| Formula | Symmetry | System | Method | Shortest Na–As bond length, q = 0 [Å] | Magnitude of the Na displacement from its lattice site for defect charge 0 [Å] | Shortest Na–As bond length, q = -1 [Å] | Magnitude of the Na displacement from its lattice site for defect charge -1 [Å] | Shortest Na–As bond length, q = -2 [Å] | Magnitude of the Na displacement from its lattice site for defect charge -2 [Å] |
|---|---|---|---|---|---|---|---|---|---|
| ordered Ga₀.₈₇₅Al₀.₁₂₅As | F-43m | Na incorporated on the Al sublattice, ordered alloy | DD-RSH-CAM | 2.65 | 0.45 | 2.61 | 0.46 | 2.57 | 0.05 |
| luzonite Ga₀.₇₅Al₀.₂₅As | - | Na incorporated on the Ga sublattice, ordered alloy | HSE | 2.71 | 0.42 | 2.65 | 0.37 | 2.62 | 0.03 |